First-principles data

* C1 F2 In2 (R3̄m): SevenNet-l3i5+D3(BJ) (machine-learned potential) ΔE_f -0.90 eV atom⁻¹
* Br2 Cl4 Sn3 (P3̄m1): rev-vdW-DF2 ΔE_f -1.09 eV atom⁻¹
* O5 Se1 Y2 (Aem2): r2SCAN+rVV10 (remark: doubtful: it includes the strain energy of another functional's geometry) ΔE_f -2.83 eV atom⁻¹
* Cs3SnSb3 (Cm): LDA (remark: doubtful: it includes the strain energy of another functional's geometry) ΔE_f -0.41 eV atom⁻¹
* ordered In₀.₈Ga₀.₂Sb₀.₄As₀.₆ (Cm): r2SCAN ΔE_f -0.32 eV atom⁻¹
* Ag3PO4 (P-43m): r2SCAN ΔE_f -1.23 eV atom⁻¹; vs expt.: Ag3PO4 (P-43n): formation enthalpy = -988.31 kJ/mol
* B3 In2 N1 Sb4 (R3m): WC (remark: doubtful: it includes the strain energy of another functional's geometry) ΔE_f 0.43 eV atom⁻¹
* Zr2Cu3AgGe4 (C222): PBEsol ΔE_f -0.29 eV atom⁻¹
* Fe2Co3Al (P-3m1): MACE-MPA-0 (machine-learned potential) ΔE_f -0.25 eV atom⁻¹
* Ag2 Se2 Si1 Te2 Zn1 (C2): HSE06 ΔE_f -0.36 eV atom⁻¹
* Bi1 Cs1 Zn1 (P4/nmm): PBEsol ΔE_f -0.26 eV atom⁻¹
* O2 Sn1 V1 (R3̄m): PBEsol ΔE_f -1.72 eV atom⁻¹
* C₆H₂₈N₆S₆Ge₂ (P1̄): r2SCAN ΔE_f -0.30 eV atom⁻¹
* FeMn (Pm-3m): LDA (remark: doubtful: it includes the strain energy of another functional's geometry) ΔE_f 0.23 eV atom⁻¹
* C4Se6 (P21/c): r2SCAN+D3(BJ) (remark: doubtful: it includes the strain energy of another functional's geometry) ΔE_f 0.56 eV atom⁻¹
* Bi1 Cu1 Hf2 N4 (Cmcm): HSE06 (remark: doubtful: it includes the strain energy of another functional's geometry) ΔE_f -0.63 eV atom⁻¹